DFT results

(101) rutile-type calcium chloride surface, 10.4 Å film
functional: HSEsol
theoretical band gap E_g: 6.3 eV
observed: bulk CaCl2 (Pnnm): band gap 10.5 eV (single crystal, XPS and quantum yield)

ordered Mg₀.₁Zn₀.₄Cd₀.₁Hg₀.₄Se₀.₄Te₀.₆ [P1, triclinic]
functional: SOGGA11-X
theoretical band gap E_g: 2.5 eV